{"compound": "near-interface oxygen vacancy in a-HfO2/a-In2O3", "system": "1.0 Å into the amorphous HfO2 from interface 1, total charge 0, reaction: the O vacancy + H2 → 2 H on its cations", "method": "r2SCAN+rVV10", "remark": "one path at one site in one model; an end point may not be fully relaxed; may include a change elsewhere in the stack; the path dips below its end; not checked against measurements", "FS energy referenced to the separated reactants, neutral site and gas-phase H2 [eV]": -0.18}
{"compound": "amorphous indium gallium zinc oxide with an atomic ratio of In:Ga:Zn = 1:1:4", "system": "O atom (bonded to 2 In and 2 Zn; 2.60 Å from the defect) at an O vacancy holding one H (charge +1; as H on metal; the missing O was bonded to 1 In, 1 Ga and 1 Zn; nearest metals In at 1.8 Å, Zn at 2.5 Å, Ga at 2.6 Å, In at 3.2 Å and Zn at 3.4 Å)", "method": "LAK on r2SCAN geometries", "remark": "such values missed their lab check; a learned potential made the glass", "nuclear quadrupole coupling constant C_Q of ¹⁷O [MHz]": 3.03}
{"compound": "Fe adatom on substrate-free graphene with a nanopore of four missing atoms (one C and its three nearest neighbours)", "method": "r2SCAN+rVV10", "remark": "not checked against measurements; the atom falls into the opening, which then holds it; a hop in from further out wasn't calculated; leaving the opening costs more", "energy barrier for passing through the monolayer from the landing site [eV]": 0.00}
{"compound": "ligand-exchange pathway from MoCl5 + Zn(C2H5)2 to Mo(C2H5)Cl4 + Zn(C2H5)Cl in the gas phase", "method": "ωB97X-D3(BJ)", "length of the new molybdenum–carbon bond in the first reaction product [Å]": 2.11, "Mayer bond order of the new Mo-C bond in the first product": 1.02, "Hirshfeld partial charge on the Mo atom of the first product [e]": 0.64, "length of the new zinc–chlorine bond in the second reaction product [Å]": 2.11, "MBO of the newly formed Zn–Cl bond in product 2": 1.02, "partial atomic charge of zinc in the second product (Hirshfeld method) [e]": 0.50}
{"compound": "sapphire (Al2O3)", "system": "vanadium-for-Al substitution", "method": "DD-RSH-CAM", "nearest-neighbour V–O distance, charge state +2 [Å]": 1.74, "displacement of V from the lattice site in charge state +2 [Å]": 0.02, "nearest-neighbour V–O distance, charge state +1 [Å]": 1.79, "displacement of V from the lattice site in charge state +1 [Å]": 0.04, "nearest-neighbour V–O distance, charge state 0 [Å]": 1.94, "displacement of V from the lattice site in charge state 0 [Å]": 0.02}
{"compound": "clean Mo(110) surface versus an a-SiO2 surface with 4.1 OH groups per nm²", "system": "initial uptake of tricarbonyl(cycloheptatriene)molybdenum after the inhibitor (dimethylamino)trimethylsilane (100 Pa; a full layer wherever it stays), precursor partial pressure 10 Pa", "method": "transition-state theory on r2SCAN+rVV10 (no better than guessing on published processes)", "remark": "this method missed its lab check on sticking probabilities; first steps on ideal surfaces, not a film's selectivity; one patch of a glass that a learned potential made; the slab has a lower form; this approach missed its lab check on selectivity; uptake on Mo(110) is rough; uptake on SiO2 is rough", "log10 uptake rate on Mo(110) minus log10 uptake rate on SiO2 at 150 °C": 22.3, "log10 uptake rate on Mo(110) minus log10 uptake rate on SiO2 at 250 °C": 17.6}
{"compound": "cubic Cu", "space_group": "Fm-3m, #225", "system": "densely packed, square-faceted A step on the (111) facet, obtained from the unreconstructed stepped (223) surface with single-layer steps and 10.2 Å terraces", "method": "r2SCAN+rVV10 on rescaled PBEsol geometries", "remark": "this method missed its lab check", "E_step per period along the step [meV]": 320, "ledge energy per unit length [meV/Å]": 126.7}
{"compound": "zincite (ZnO)", "system": "Ca_Zn defect, defect charge q = 0, n_def = 1 × 10^20 cm^-3, orientation-averaged", "method": "HSE06 (partly with r2SCAN force constants) + T-matrix and Boltzmann transport", "remark": "the same calculation in r2SCAN missed its lab check", "300 K lattice thermal conductivity with phonon MFPs boundary-limited to 20 nm [W m⁻¹ K⁻¹]": 10.2, "300 K lattice thermal conductivity with phonon MFPs boundary-limited to 100 nm [W m⁻¹ K⁻¹]": 19.4, "300 K lattice thermal conductivity with phonon MFPs boundary-limited to 1000 nm [W m⁻¹ K⁻¹]": 31.8}
{"compound": "ZnO (P63mc) at a doping level of 1.2×10²¹ cm⁻³ (2.78% substitution of Zn by Nb)", "system": "periodic array of neutral dopants, at the undoped r2SCAN lattice, site symmetry m, no spin-orbit coupling", "method": "HSE06 on r2SCAN geometries", "remark": "not checked against measurements", "calculated Eg (undoped host) [eV]": 2.514}
{"compound": "free-standing (101) slab of tetragonal (P42/nmc) HfO2 with 6 cation layers", "system": "indexed on a 3.6 × 3.6 × 5.2 Å cell, 1×2 cell, bare, doped with 1 Si for Hf per 89 Å² cell, dopants in the second cation layer", "method": "r2SCAN on r2SCAN+rVV10 geometries", "remark": "the same calculation in r2SCAN+rVV10 missed its lab check", "silicon segregation energy ΔE_seg (zero at the film center, negative = more stable) [eV per Si]": -0.258}
{"compound": "polar orthorhombic HfO2 (space group 29) with cation-site Bi at 12.5% and compensating O vacancies on 3.12% of the O sublattice", "system": "zero external stress, single Hf28Bi4O62 SQS cell, lowest-lying free (unconstrained) switching path found, 32-f.u. cell", "method": "HSE06 on r2SCAN+rVV10 geometries", "calculated VBM–CBM gap (at the transition state) [eV]": 3.80}
{"compound": "methylated amorphous SiO2 (a model of SiOCH), with 2.8 Si-CH3 and 1.4 OH per nm²", "system": "reaction C-H* + RuO4 → C-(RuO4·H)* at a full inhibitor layer of (dimethylamino)trimethylsilane (bound by SiMe3(NMe2) + H* → SiC3H9* + C2H7N; 0.7 per nm²), 1.45 nm² cell, gas at 10 Pa", "method": "transition-state theory on HSE06-D3(BJ)//r2SCAN+rVV10", "remark": "not checked against measurements; one patch of a glass that a learned potential made; the product can fall back, so it assumes a further step that takes 1 s; the slab may have a lower form; with estimated vibrations", "log10 of the net turnover frequency in s⁻¹ at 150 °C, neglecting competing reactions": -7.3, "log10 of the net turnover frequency in s⁻¹ at 250 °C, neglecting competing reactions": -5.9, "log10 of the net turnover frequency in s⁻¹ at 350 °C, neglecting competing reactions": -4.8}
{"compound": "gaseous Pt(OH)2⁺", "system": "doublet, cation of: dihydroxoplatinum", "method": "ωB97X-D3(BJ)", "remark": "a ground state's spin is unsure", "Hirshfeld charge on Pt [e]": 0.84, "Hirshfeld (stockholder) charge on each hydroxo group [e]": 0.08, "Hirshfeld spin population on the Pt atom": 0.74, "Hirshfeld spin per OH ligand": 0.13}
{"compound": "monoclinic Ga2O3", "system": "V_O–V_O complex, at O sites with 3 Ga neighbors (average 1.91 Å) and 3 Ga neighbors (average 1.87 Å), spin moment 1 μB in the +1 charge state and 0 μB in the 0 charge state, with the 0 charge state in a metastable structure", "method": "r2SCAN + one-dimensional multiphonon theory with HSE06 coupling", "remark": "one charge is never the lowest (negative U); such values missed their lab check badly, and real capture can be far faster", "electron-capture cross section of the +1 charge state at 300 K, direct multiphonon process [cm²]": 3.7e-14}
{"compound": "gaseous Nb(O)Me", "system": "name: methyloxoniobium", "method": "ωB97M-V//ωB97X-D3(BJ)", "remark": "a ground state's spin is unsure; spin-contaminated", "energy of the optimised anion relative to the vertically formed anion [eV]": -0.03}
{"compound": "Ta(CH3O) adsorbed on Al-terminated Al3Ta(110)", "method": "RPBE//rev-vdW-DF2", "remark": "the same calculation in rev-vdW-DF2 missed its lab check", "formation energy referenced to solid Ta and gas-phase CH4, H2O and H2 [eV]": 1.33}
{"compound": "otherwise clean Si0.75Ge0.25(001)-2×1", "system": "reaction H* + H* → H2(g) (recombinative desorption) at the two atoms of one dimer (Si-H and Si-H), 2.41 nm² cell", "method": "r2SCAN+rVV10", "remark": "not checked against measurements; one random arrangement of the alloy", "reaction energy ΔEr to the isolated products [eV]": 2.04, "ΔE(ads. products), pre-desorption reaction energy [eV]": 1.99, "desorption energy E_des (gaseous product) [eV]": 0.05}
{"compound": "dissociation of adsorbed AlHCl into adsorbed AlH and Cl on Co(0001)", "method": "harmonic transition-state theory on rev-vdW-DF2", "remark": "this method missed its lab check on barriers; the saddle is mainly another motion than the bond's breaking", "log10 of the forward rate constant in s⁻¹ at 200 °C": 12.2, "log10 of the forward rate constant in s⁻¹ at 300 °C": 12.2, "log10 of the forward rate constant in s⁻¹ at 400 °C": 12.2, "base-10 logarithm of the per-site reverse rate constant in s⁻¹ at 300 °C and unit coverages": 10.3}
{"compound": "the gas-phase dissociative ionization e⁻ + YCl2(OMe) → YCl2 + OCH3⁺ (rearranged) + 2 e⁻", "method": "r2SCAN-D4//ωB97X-D3(BJ)", "remark": "not checked against measurements", "0 K thermochemical limit for the reaction [eV]": 12.30}
{"compound": "104° asymmetric (2 -3 5)/(-1 0 -1) grain boundary in NiSi (structure type MnP) decorated with O interstitials", "system": "ML-potential energy ranking 141 of 156 (1 = lowest energy), solute loading 0.79 atoms per nm²", "method": "DFT-r2SCAN", "remark": "not checked against measurements; may depend on the cell's size", "segregation energy relative to the most stable site in bulk NiSi (negative if bound) [eV]": -0.10}
{"compound": "4H-SiC", "system": "H_i–V_Si complex, 4H polytype, charge -2, spin 1/2, on the quasi-cubic site of Si, about C1 symmetry, nucleus: Si with 4 C at 1.83 to 1.90 Å, 1.83 Å from the atom with the most spin, the higher in isotropic coupling's size of 2 such", "method": "PBEsol on HSE06 geometries", "Voronoi atomic spin population ρ [electrons]": 0.006}
{"compound": "gaseous 1-methylcyclopentadiene (MeCpH)", "system": "C atom (bonded to 2 H and 2 C), free molecule", "method": "r2SCAN on r2SCAN+rVV10 geometries", "ground-state QTAIM charge of C [e]": -0.03, "Bader charge on core-ionised C, counting the hole's positive charge [e]": -1.12}
{"compound": "hexagonal Ti5Si3", "space_group": "P6_3/mcm, #193", "system": "Ta dissolved, rich conditions defined by equilibrium with the elemental solids or by vacancy formation energies falling to zero, other intermetallic or compound phases disregarded", "method": "optB86b-vdW on r2SCAN geometries", "remark": "the same calculation in r2SCAN missed its lab check", "activation energy for Ti-vacancy-mediated diffusion at equilibrium under Ti-rich conditions, referenced to the most stable site [eV]": 5.85, "Q (V_Ti mechanism, equilibrium, Si-rich, from the most stable site) [eV]": 4.61}
{"compound": "wurtzite-structure Al0.67Sc0.33N with 16.7% of its cation sites occupied by Y", "system": "(0001) film, εxx = εyy = +2%, single SQS cell (Al24Sc16Y8N48), single ferroelectric domain", "method": "DFT-r2SCAN", "remark": "not checked against measurements", "e33 piezoelectric coefficient [C m⁻²]": 3.40, "e31 piezoelectric coefficient [C m⁻²]": -0.73, "e15 piezoelectric coefficient [C m⁻²]": -0.11, "thin-film piezoelectric stress constant e31,f (clamped) [C m⁻²]": -3.51}
{"compound": "gaseous Ga(SiH3)2", "system": "name: bis(silyl)gallium", "method": "ωB97M-V//ωB97X-D3(BJ)", "ΔE_relax (cation, neutral geometry → cation geometry) [eV]": -0.93, "energy of the optimised anion relative to the vertically formed anion [eV]": -0.71}
{"compound": "amorphous WO3 with 4.1 OH per nm² (a model of tungsten's native oxide)", "system": "reaction SiMe3(NMe2) → SiMe3* + NMe2* (SiMe3(NMe2) = (dimethylamino)trimethylsilane), 1.46 nm² cell, gas at 10 Pa", "method": "transition-state theory on r2SCAN+rVV10", "remark": "this method missed its lab check on sticking probabilities; one patch of a glass that a learned potential made; the product can fall back, so it assumes a further step that takes 1 s; with estimated vibrations", "log10 of the net turnover frequency in s⁻¹ at 150 °C, neglecting competing reactions": -3.9, "log10 of the net turnover frequency in s⁻¹ at 250 °C, neglecting competing reactions": -4.1, "log10 of the net turnover frequency in s⁻¹ at 350 °C, neglecting competing reactions": -5.6, "log10 of the net turnover frequency in s⁻¹ at 450 °C, neglecting competing reactions": -6.8}
{"compound": "wurtzite-structure (B4) CoO(0001) with 5.7 bridging OH per nm², standing in for the native oxide of cobalt", "system": "reaction MoCl5 → MoCl4* + Cl* at a full inhibitor layer of aniline (bound by aniline + OH* → C6H6N* + H2O; 3.6 per nm²), 1.40 nm² supercell, gas pressure 10 Pa", "method": "transition-state theory on rev-vdW-DF2//r2SCAN+rVV10", "remark": "not checked against measurements; from a constrained structure, not a true saddle; its electronic state is in doubt; other bonds change too; the adsorbed precursor is ionized, so this holds only at about one per cell; the product can fall back, so it assumes a further step that takes 1 s; the rate leaves out the wait in a deeper state, so may be far too fast; the top may be a constrained point on the way into the layer; this method nearly closes the oxide's gap; with estimated vibrations", "log10 of the net turnover frequency in s⁻¹ at 250 °C, neglecting competing reactions": 4.1, "log10 of the net turnover frequency in s⁻¹ at 400 °C, neglecting competing reactions": 3.0, "log10 of the net turnover frequency in s⁻¹ at 550 °C, neglecting competing reactions": 0.0}
{"compound": "reaction H2O* + F* → HF* + OH* on the Rh(111) surface", "method": "harmonic transition-state theory on RPBE//rev-vdW-DF2", "remark": "a lower minimum lies just before the saddle", "common logarithm of the rate constant of the forward reaction in s⁻¹ per site, at 200 °C and unit coverages": 11.9, "common logarithm of the rate constant of the forward reaction in s⁻¹ per site, at 300 °C and unit coverages": 12.1, "common logarithm of the rate constant of the forward reaction in s⁻¹ per site, at 400 °C and unit coverages": 12.3}
{"compound": "hexagonal YHg3", "space_group": "P6_3/mmc, #194", "system": "structure optimized with r2SCAN", "method": "r2SCAN with spin–orbit coupling + Boltzmann transport with a constant relaxation time", "remark": "the same calculation in r2SCAN missed its lab check on Hall coefficients for a constant mean free path; the mean Hall coefficient's sign depends on the scattering that is assumed", "normal Hall coefficient at 295 K (low field along a, negative for n-type conduction) [×10⁻¹⁰ m³/C]": -2.14, "ordinary Hall coefficient R0 in the low-field limit (T = 295 K, H ∥ c, negative for electrons) [×10⁻¹⁰ m³/C]": -1.79, "ordinary Hall coefficient R0 in the weak-field limit at 295 K, averaged over directions (negative for electron-like carriers) [×10⁻¹⁰ m³/C]": -2.02}
{"compound": "gaseous TiCl3", "system": "name: titanium trichloride", "method": "PBE0-D3(BJ)//ωB97X-D3(BJ)", "remark": "not checked against measurements", "first adiabatic ionization energy [eV]": 8.98, "EA_v [eV]": 1.63, "adiabatic electron affinity (AEA) [eV]": 2.04, "vertical detachment energy of the anion [eV]": 2.53}
{"compound": "bare molybdenum(110)", "system": "reaction RuO4 → Ru* + O* + O* + O* + O*, 1.12 nm² supercell, gas pressure 10 Pa", "method": "transition-state theory on optB88-vdW//r2SCAN+rVV10", "remark": "r2SCAN+rVV10 missed its lab check on sticking probabilities", "log10 of the net turnover frequency in s⁻¹ at 150 °C, neglecting competing reactions": -16.5, "log10 of the net turnover frequency in s⁻¹ at 250 °C, neglecting competing reactions": -10.7, "log10 of the net turnover frequency in s⁻¹ at 350 °C, neglecting competing reactions": -6.8, "log10 of the net turnover frequency in s⁻¹ at 450 °C, neglecting competing reactions": -3.9}
{"compound": "Si(001) surface covered with Si4O5N2", "system": "Si dangling bond (backed by three Si, a centre of the Pb family) with added F near the interface, in the silicon, 0.9 Å away from interface 1", "method": "HISS", "remark": "one site in one model; the site was built around H, so may be tight; a lower structure may be missing; not checked against measurements", "passivation energy E_pass vs. molecular F2 (EF = Ev + Eg/2 of Si, exothermic if negative) [eV]": -4.56, "defect passivation energy with HF as the reactant and 1/2 H2 as the byproduct (Fermi energy at the center of the silicon bandgap, negative if exothermic) [eV]": -1.52}